reaction Ru(dmbd)(CO)3* → Ru(CO)3* + dmbd* on Ru/Si-terminated CsCl-type RuSi(110), dmbd: 2,3-dimethylbutadiene
functional: optB88-vdW//rev-vdW-DF2
remark: the same calculation in rev-vdW-DF2 missed its lab check; the path may rise further; only an estimate, as no saddle converged
forward activation barrier from the adsorbed reactant: 0.56 eV
apparent activation energy relative to the gas-phase reactant: -0.33 eV

a-SiO₂ with a surface OH coverage of 4.1 per nm², reaction [C11H19O2]* + HfCp(NMe2)3 → NMe2* + [C11H19O2]Hf(C5H5)(NMe2)2* (HfCp(NMe2)3 = (cyclopentadienyl)tris(dimethylamido)hafnium) at a full inhibitor layer of 2,2,6,6-tetramethyl-3,5-heptanedione (enol) (bound by Hthd + OH* → C11H19O2* + H2O; 1.4 per nm²), less one molecule per cell,, simulation cell cross-section 1.45 nm²
functional: r2SCAN+rVV10
remark: not checked against measurements; one patch of a glass that a learned potential made; other bonds change too; the slab has a lower form
energy change of reaction from isolated reactants to adsorbed products: -2.13 eV

Y-substituted Al₀.₇₅Sc₀.₂₅N in the layered hexagonal phase, kept flat, with Y at 16.7% cation-site occupancy, epitaxially strained to the (0001) plane of the wurtzite phase at +3% biaxial strain, single Al₂₈Sc₁₂Y₈N₄₈ SQS
functional: r2SCAN
remark: not checked against measurements
unit-cell edge length a: 3.455 Å
c-axis lattice constant: 4.524 Å

diamond cubic silicon (Fd3̄m, No. 227), defect pair of a substitutional sulfur dopant and the chlorine interstitial, charge 0, spin 1/2, about Cs symmetry, nucleus: Si with 4 Si at 2.35 to 2.36 Å, 5.57 Å from the atom with the most spin
functional: r2SCAN on HSE06 geometries
remark: the isotropic part lacks core polarization
A_iso(²⁹Si): -38.8 MHz
²⁹Si anisotropic hyperfine parameter b (with A∥ = a + 2b): -1.99 MHz

tetragonal B₂V₃ (P4/mbm, No. 127), r²SCAN geometry
functional: PBEsol + Boltzmann transport with a constant mean free path
remark: the same calculation in r2SCAN missed its lab check
weak-field ordinary Hall coefficient at 295 K with the magnetic field along the a axis: 2.79 ×10⁻¹⁰ m³/C
ordinary Hall coefficient R_0 in the low-field limit (T = 295 K, H ∥ c, negative for electrons): 2.02 ×10⁻¹⁰ m³/C
ordinary Hall effect (OHE) coefficient averaged over orientations at 295 K (weak field, negative for electrons): 2.53 ×10⁻¹⁰ m³/C

bare W(110) slab, reaction [C2H5O]* + Mo(NtBu)2(NMe2)2 → NMe2* + [C2H5O]Mo(NtBu)2(NMe2) (Mo(NtBu)2(NMe2)2 = bis(tert-butylimido)bis(dimethylamido)molybdenum) at a full inhibitor layer of ethanol (bound by EtOH → C2H5O* + ½ H2; 6.7 per nm²), surface cell area 1.48 nm², p = 10 Pa
functional: transition-state theory on r2SCAN+rVV10
remark: not checked against measurements; a higher saddle may lie on the way; an inhibitor lifts off the surface, over an unknown barrier; from a constrained structure, not a true saddle; with estimated vibrations
activation energy for reaction out of the adsorbed state from the Arrhenius equation at 250 °C: 2.65 eV
log10(A / s⁻¹) for the reaction from the adsorbed state at 250 °C: 9.3
log10 of the rate constant from the adsorbed state in s⁻¹ at 250 °C: -16.2
decadic logarithm of the reverse reaction rate constant, k in s⁻¹, at 250 °C: -4.5
log10 γ (γ = reaction probability per collision) at 250 °C: -29.2

N_O in a-Ga₂O₃, site: O, original coordination: 3 Ga (1.83, 1.90, 1.93 Å), Fermi level: CBM, reference states: ½N₂ and ½O₂
functional: r2SCAN
remark: a learned potential made the glass; not checked against measurements, and a related check on crystals missed; one site in one model
E_f (q = +1): 6.13 eV
E_f (q = -1): 3.46 eV

gas-phase reaction CH3I → CH3 + I
functional: ωB97M(2)//PBE0-D3(BJ)
ΔH_r(T = 298 K): 235.6 kJ/mol

Al_6 cluster on the clean TiN(100) surface, most stable cluster geometry obtained, surface reaction not included
functional: r2SCAN+rVV10
remark: this method missed its lab check; a larger cell may hold a lower, longer shape
reaction energy for cluster(N) → cluster(N−1) + isolated adatom, all adsorbed: 0.87 eV

zinc-blende silicon carbide, substitutional platinum impurity at the carbon site, electrically neutral
functional: r2SCAN
Pt–Si interatomic distance (3 closest Si neighbours): 2.25 Å
Pt–Si bond-stretching stiffness for each of the 3 Si atoms closest to Pt: 13.5 eV/Å²
Pt–Si distance (4th nearest Si atom): 2.30 Å
Pt–Si stretching force constant for the 4th nearest Si atom: 12.1 eV/Å²

In-Ga-Zn oxide (amorphous, 5:1:6 metal atomic ratio), O atom (bonded to 3 In and 1 Zn; 2.56 Å from the defect) at an O vacancy holding two H (charge 0; as two H on metals; the missing O was bonded to 1 In, 1 Ga and 1 Zn; nearest metals Zn at 1.9 Å, Ga at 1.9 Å, In at 2.3 Å, Zn at 3.4 Å and Zn at 3.5 Å)
functional: HSE06 on r2SCAN geometries
remark: such values missed their lab check; a learned potential made the glass
¹⁷O C_Q: -2.81 MHz

Co(0001) (clean surface), surface Co atom (bonded to H and 9 Co, and to Si of the adsorbate; 0.1 Å above the adsorbate-free surface's top heavy atom; one of 6 alike) beside reacted trisilylamine (split into H8NSi3 (on Co) and H (on Co)), surface coverage 1.19 nm⁻²
functional: r2SCAN on r2SCAN+rVV10 geometries
remark: other products may be lower
net Bader charge of the cobalt atom in the ground state: -0.11 e
Bader charge of Co with the core hole (hole charge included): -0.16 e
ground-state local spin moment of Co: 1.44 μ_B
on-site spin magnetic moment μ_s of Co (XPS final state, with core hole): 0.33 μ_B
CLS_max − CLS_min for Co 2p3/2 over like atoms (initial state): 0.06 eV

SiFCH₃ on Ru(0001)
functional: rev-vdW-DF2
net charge of the adsorbed species by Bader analysis: 0.27 e
Δφ on adsorption at 1.02 nm² per adsorbate: -0.22 eV
ω_max of the adsorbate (harmonic): 3030 cm^-1

Si₀.₅Ge₀.₅(100)-(2×1), with one H on each dimer atom, after replacing 6.5 H per nm² by I, removal of one surface atom as SiI(g), 1.23 nm^2 surface supercell
functional: r2SCAN+rVV10
remark: not checked against measurements; an upper bound; one random arrangement of the alloy
ΔE_rem (minimum over sites found, any ligands supplied by the surface): 5.37 eV

amorphous In-Zn mixed oxide with a molar In-to-Zn ratio of 1:3, O atom (bonded to 1 In and 3 Zn; 3.50 Å from the defect) at an O vacancy (charge 0; the missing O was bonded to 2 In and 2 Zn; nearest metals Zn at 1.6 Å, In at 2.0 Å, Zn at 2.2 Å, In at 2.6 Å and Zn at 2.7 Å)
functional: r2SCAN
remark: such values missed their lab check; a learned potential made the glass; it may ionize in a larger cell
¹⁷O C_Q: -2.59 MHz
quadrupolar asymmetry: 0.78

O-site Cl in amorphous In-Zn mixed oxide ([In]:[Zn] = 5:1), O site with d(O–Zn) = 1.90 Å and d(O–In) = 2.09, 2.22 Å in the defect-free cell
functional: r2SCAN
remark: a learned potential made the glass; not checked against measurements; one site in one model
reaction energy for filling the oxygen vacancy with ½Cl₂ (charge state 0 → +1, Fermi level at the CBM, negative if favorable): -4.02 eV
reaction energy for filling the oxygen vacancy with ½Cl₂ (charge state +2 → +1, Fermi level at the CBM, negative if favorable): -0.98 eV

amorphous Si₃N₄, surface groups: 4.3 NH₂/nm² + 4.3 NH/nm², reaction N-H* + Hf(NMe2)4 → N-Hf(NMe2)3* + HNMe2 (Hf(NMe2)4 = tetrakis(dimethylamido)hafnium) at a full inhibitor layer of 2,2,6,6-tetramethyl-3,5-heptanedione (enol) (bound by Hthd + NH2* → C11H19O2* + NH3; 1.7 per nm²), less one molecule per cell,, surface cell area 1.16 nm², p = 10 Pa
functional: transition-state theory on ωB97M-V//r2SCAN+rVV10
remark: not checked against measurements; its edge-sharing tetrahedra may be unusually reactive; one patch of a glass that a learned potential made; the reference layer relaxed to a lower form; the slab has a lower form; with estimated vibrations
activation energy for reaction out of the adsorbed state from the Arrhenius equation at 250 °C: 0.98 eV
log10 of the rate constant from the adsorbed state in s⁻¹ at 250 °C: -2.1
decadic logarithm of the reverse reaction rate constant, k in s⁻¹, at 250 °C: 2.3
log10 γ (γ = reaction probability per collision) at 250 °C: -10.9

rutile SnO2 (P42/mnm), vacancy of O next to a vacancy of Sn, charge -1, spin 1/2, about C1 symmetry, nucleus: O with 2 Sn at 2.07 to 2.09 Å, with the most spin
functional: r2SCAN on HSE06 geometries
oxygen-17 quadrupole coupling constant (QCC): -13.0 MHz
spin density integrated over the atom's Voronoi cell: 0.852 electrons

gas-phase dissociative ionization e⁻ + InMe2Br → InMeBr⁺ + CH3 + 2 e⁻
functional: PBE0-D3(BJ)//ωB97X-D3(BJ)
remark: not checked against measurements
thermochemical reaction threshold ΔE(0 K): 9.37 eV

monoclinic HfO2 (P21/c), Ti on Hf's site next to a vacancy of O, charge -1, spin 1/2, on the O site with 3 Hf at a mean 2.08 Å, about C1 symmetry, nucleus: O with 2 Hf at 2.02 to 2.09 Å and 1 Ti at 2.04 Å, 2.04 Å from the atom with the most spin
functional: HSE06
¹⁷O isotropic hyperfine coupling constant: 6.29 MHz
A_dip(¹⁷O) (A∥ = A_iso + 2A_dip): -1.50 MHz
spin density integrated over the atom's Voronoi cell: 0.013 electrons
spin-up minus spin-down s occupation in the atom's PAW sphere: -0.001 electrons
spin-up minus spin-down p occupation in the atom's PAW sphere: -0.004 electrons

MoCl₂* → MoCl* + Cl* on the Mo/Si-terminated (110) surface of tetragonal MoSi₂
functional: harmonic transition-state theory on rev-vdW-DF2
remark: this method missed its lab check on barriers
log10 k_f(200 °C) in s⁻¹: 4.2
log10 k_f(300 °C) in s⁻¹: 5.7
log10 k_f(400 °C) in s⁻¹: 6.8
log10 of the backward rate constant in site⁻¹ s⁻¹ at 300 °C and unit coverages: 10.3

gas-phase reaction SnCl2(NCMe) → SnCl2 + MeCN, NCMe: acetonitrile
functional: PBE0-D3(BJ)
remark: not checked against measurements
bond dissociation energy at 298 K (as an enthalpy): 57.4 kJ/mol
entropy of reaction at 298 K and 1 bar: 124 J/(mol K)

tmeda adsorbed on Ni/Si-terminated NiSi(111), tmeda: tetramethylethylenediamine
functional: optB88-vdW//rev-vdW-DF2
remark: the same calculation in rev-vdW-DF2 missed its lab check
adsorption energy, with more negative values meaning stronger binding: -1.78 eV
formation energy w.r.t. CH₄(g) + NH₃(g) + H₂(g): 3.93 eV

porous methylated silica glass (SiCOH) containing two CH3 groups per three Si (modeled by Si₂₇C₁₈O₄₅H₅₄), reaction Si-CH3 + HCl → Si-Cl + CH4 of one molecule with one Si-CH3 bond, at one 1.84 Å bond picked for a low transition state, with the attacked Si bonded to O at 1.62, O at 1.62, O at 1.63 and C at 1.84 Å, and the leaving C to 3 H and 1 Si at angles of 111°, 111° and 112° to the bond
functional: r2SCAN+rVV10
remark: the glass is a bond-switching model
calculated band gap E_g at Γ of the pristine host (no molecule present): 6.24 eV
calculated cell bandgap at the Γ point with the molecule adjacent, prior to reaction: 6.23 eV
calculated E_g(Γ) at the transition state: 5.19 eV
calculated zone-centre energy gap of the cell at the product geometry: 6.25 eV